Calculated properties

## YPd2Bi [P4/mmm, no. 123], P4/mmm order with 33% unlike pairs
MGGAC results
remark: doubtful
density of states N(E) averaged over approximately E_F ± 0.4 eV: 0.511 states/eV per atom

## NbMoCo8Al2 [P3m1]
r²SCAN results
density of states N(E) averaged over approximately E_F ± 0.4 eV: 0.947 states/eV per atom
degree of spin polarisation around E_F: -40.02 %
largest local spin magnetic moment μ_spin: 1.853 Bohr magnetons

## NiRhF6 [R-3, no. 148]
GGA-PBEsol results
density of states N(E) averaged over approximately E_F ± 0.4 eV: 0.717 states/eV per atom
degree of spin polarisation around E_F: -43.88 %
largest local spin magnetic moment μ_spin: 1.730 Bohr magnetons

## CoPdCu4Zn6 [I4/mmm]
r²SCAN results
density of states N(E) averaged over approximately E_F ± 0.4 eV: 0.331 states/eV per atom

## NiGe4 [P3_121, no. 152], -1% biaxial strain in the (0001) plane
WC results
density of states N(E) averaged over approximately E_F ± 0.4 eV: 0.384 states/eV per atom

## CaHfN2 [Imma, no. 74], C2/m order
LDA results
density of states N(E) averaged over approximately E_F ± 0.4 eV: 0.120 states/eV per atom

## IrNi3Ag6Al2 [P3m1, no. 156], on the lattice of IrNi3Cu6Al2
AM05 results
density of states N(E) averaged over approximately E_F ± 0.4 eV: 0.446 states/eV per atom

## Nb2MnCu9 [P4/mmm]
HSE06 results
remark: not the ground state
density of states N(E) averaged over approximately E_F ± 0.4 eV: 0.443 states/eV per atom
degree of spin polarisation around E_F: -31.24 %
largest local spin magnetic moment μ_spin: 4.378 Bohr magnetons

## TaHf7N4 [P3m1], +0.8% biaxial strain in the (0001) plane
r2SCAN+rVV10+SOC results
density of states N(E) averaged over approximately E_F ± 0.4 eV: 0.520 states/eV per atom

## Sn5Se7 [C2/m, no. 12]
GGA-PBEsol results
remark: doubtful: the average over energy may be far from the value at the Fermi level itself, and can even change the other way
density of states N(E) averaged over approximately E_F ± 0.4 eV: 0.315 states/eV per atom

## Ge13C3 [R3m, no. 160]
r²SCAN results
density of states N(E) averaged over approximately E_F ± 0.4 eV: 0.068 states/eV per atom

## KV2S2O [P4/mmm], +1.6% biaxial strain in the (001) plane
HSE06 results
density of states N(E) averaged over approximately E_F ± 0.4 eV: 0.157 states/eV per atom
largest local spin magnetic moment μ_spin: 1.879 Bohr magnetons
strain-induced change in total energy: 7.115 meV per atom
average in-plane stress (σ_xx + σ_yy)/2 (tensile > 0): 3.765 GPa

## Ru4CoIr7 [C2, no. 5], -1.2% uniaxial strain along [010]
LDA results
density of states N(E) averaged over approximately E_F ± 0.4 eV: 0.991 states/eV per atom

## CoNiAlSi2 [P2_1/m, no. 11]
HSE12s results
density of states N(E) averaged over approximately E_F ± 0.4 eV: 0.176 states/eV per atom

## Sn9Si7 [P3m1, no. 156], -0.75% biaxial strain in the (0001) plane
TASK results
density of states N(E) averaged over approximately E_F ± 0.4 eV: 0.122 states/eV per atom

## Sc8ZrC6 [R-3], at 1.5 GPa
GGA-PBEsol results
density of states N(E) averaged over approximately E_F ± 0.4 eV: 0.529 states/eV per atom